First-principles data

We ran HSE06+D3(BJ) on Ru substituting for Pt in 1T-platinum disulfide (1 in 9) (remark: doubtful) and found that its computed widest gap near the Fermi level is 0.757 eV, its net spin moment of the cell is 0.500 μB and its largest spin moment on one atom is 0.162 μB. When undoped PtS2 (P-3m1) is measured, the band gap is 0.95 eV. We ran r2SCAN meta-GGA on a neutral Si vacancy defect (site 1 of 8) in GeSi₄C₂ (space group No. 8) (42-atom cell) (remark: doubtful: the result may have an error that comes from the set-up or the analysis) and found that its mean outward shift of the defect site's first shell of neighbours is 0.071 Å. We ran DFT (PBEsol) on a neutral Ru vacancy defect in Li₂MgRuO₄ (space group No. 10) (32-atom cell, from the pure elements) and found that its formation energy is 2.8 eV. When Co4IrPtPd2Si4 (space group I-42m) is calculated with r2SCAN meta-GGA, the formation energy is -0.4 eV/atom. When CoAl₂TeO₈ (space group No. 65) is calculated with PET-OMat-S (machine-learned potential), the shear modulus (Hill average) is 103.4 GPa, the Young's modulus (Hill average) is 261.9 GPa, the Poisson's ratio (Hill average) is 0.267, the longitudinal speed of sound in a polycrystal is 7.880 km/s, the transverse speed of sound in a polycrystal is 4.445 km/s and the elastic Debye temperature is 689.2 K. We ran DFT (PBEsol) on Zr₂Pt₂GeSi (space group No. 160) and found that its shear modulus (Hill average) is 66.30 GPa, its Young's modulus (Hill average) is 175.2 GPa, its elastic constant C11 is 259.0 GPa, its elastic constant C12 is 120.2 GPa, its elastic constant C13 is 110.7 GPa and its elastic constant C33 is 269.0 GPa. When vanadium substituting for Ge in Hf₃Ge₂ (space group No. 127) (1 in 12) is calculated with HSE06 hybrid DFT, the density of states within about 0.4 eV of the Fermi level is 0.465 states/eV per atom. We ran rev-vdW-DF2 on Zn₂In₄SeS₇ (space group No. 6) and found that its mean distance from S to its 3 nearest neighbours is 2.511 Å and its mean distance from Se to its 3 nearest neighbours is 2.608 Å. We ran PET-OMAD-S (machine-learned potential) on YAg₂GaAl (space group No. 129) and found that its bulk modulus is 90 GPa. We ran r2SCAN meta-GGA on Zr₂NbVO₈F₂ (space group No. 8) and found that its formation energy is -3.3 eV/atom. We ran DFT (PBEsol) on Ti₂AgAl₃(11-20) surface (space group No. 156) (5.8 Å film) and found that its work function is 3.9 eV. We ran vdW-DF3-opt2 on Pb substituting for Al in fluorite-type purple plague (1 in 16) and found that its density of states within about 0.4 eV of the Fermi level is 0.289 states/eV per atom.